DFT results

C24H20N4 in I-42m, tetragonal by r²SCAN+rVV10 -> mean Bader charge (C) 0.14 e, mean Bader charge (H) 0.05 e, mean Bader charge (N) -1.13 e
nickel palladium antimonide (NiPdSb) in P4/nmm, tetragonal by r²SCAN -> mean Bader charge (Ni) -0.02 e, mean Bader charge (Pd) -0.31 e, mean Bader charge (Sb) 0.33 e
Sr2PdMoO6 in C2/m by r²SCAN -> mean Bader charge (Sr) 1.63 e, mean Bader charge (Pd) 0.92 e, mean Bader charge (Mo) 2.84 e, mean Bader charge (O) -1.17 e
sodium bismuth indium chloride (Na2BiInCl6) in R3, rhombohedral by r²SCAN+rVV10 -> mean Bader charge (Na) 0.88 e, mean Bader charge (Bi) 1.75 e, mean Bader charge (In) 0.82 e, mean Bader charge (Cl) -0.72 e
Ca-Hf-Cu compound CaHfCu2 in P4/mmm, tetragonal by r²SCAN -> mean Bader charge (Ca) 1.28 e, mean Bader charge (Hf) 1.41 e, mean Bader charge (Cu) -1.35 e
La3Ni2Ru in P4/mmm by r²SCAN -> mean Bader charge (La) 1.19 e, mean Bader charge (Ni) -1.09 e, mean Bader charge (Ru) -1.37 e
magnesium indium fluoride (MgIn2F4) in C2/c, monoclinic by r²SCAN -> mean Bader charge (Mg) 1.79 e, mean Bader charge (In) 0.86 e, mean Bader charge (F) -0.88 e
vanadium phosphide (V4P3) in C2/m, monoclinic by r²SCAN -> mean Bader charge (V) 1.06 e, mean Bader charge (P) -1.41 e
Er2Ni2Al in Immm by r²SCAN -> mean Bader charge (Er) 1.39 e, mean Bader charge (Ni) -1.61 e, mean Bader charge (Al) 0.43 e
Li4CuPu3Se8 in C2/m by r²SCAN -> mean Bader charge (Li) 0.91 e, mean Bader charge (Cu) 0.63 e, mean Bader charge (Pu) 1.76 e, mean Bader charge (Se) -1.19 e
Sr-Cu-In compound Sr3Cu2In4 in C2/m, monoclinic by r²SCAN -> mean Bader charge (Sr) 1.34 e, mean Bader charge (Cu) -0.66 e, mean Bader charge (In) -0.68 e
LaAgPF in P4/nmm, tetragonal by r²SCAN -> mean Bader charge (La) 1.95 e, mean Bader charge (Ag) 0.07 e, mean Bader charge (P) -1.18 e, mean Bader charge (F) -0.84 e